Calculated properties

- wurtzite GaN in P63mc, Ru on Ga's site, charge -1, spin 2, about Cs symmetry, nucleus: N with 3 Ga at 1.89 to 1.91 Å and 1 Ru at 2.16 Å, 2.16 Å from the atom with the most spin: r2SCAN on HSE06 geometries (remark: the ground state is unsure) ¹⁴N nuclear quadrupole coupling constant -0.87 MHz, Voronoi spin population of the atom 0.170 electrons
- β-Si3N4 in P63/m, C on Si's site next to Hf on Si's site, charge +1, spin 1/2, about C1 symmetry, nucleus: N with 2 Si at 1.70 to 1.71 Å and 1 Hf at 1.99 Å, 2.67 Å from the atom with the most spin: hybrid DFT (HSE06) (remark: the sign means little, as η is near 1) ¹⁴N nuclear quadrupole coupling constant 1.09 MHz, asymmetry parameter of the electric-field-gradient (EFG) tensor 0.99
- wurtzite AlN, defect pair of Y replacing Al and Si replacing Al (Y_Al–Si_Al), charge 0, spin 1/2, about C1 symmetry, nucleus: N with 1 Si at 1.82 Å and 3 Al at 1.90 to 1.93 Å, 1.82 Å from the atom with the most spin: r2SCAN on HSE06 geometries ¹⁴N nuclear quadrupole coupling constant 1.04 MHz, Voronoi spin population of the atom 0.062 electrons
- MgO in Fm-3m, defect pair of H at an interstitial site and N replacing O (H_i–N_O), charge +1, spin 1/2, about Cs symmetry, nucleus: N with 1 H at 1.02 Å and 6 Mg at 2.17 to 2.30 Å, part of the defect and with the most spin: r2SCAN on HSE06 geometries ¹⁴N nuclear quadrupole coupling constant -5.21 MHz, Voronoi spin population of the atom 0.621 electrons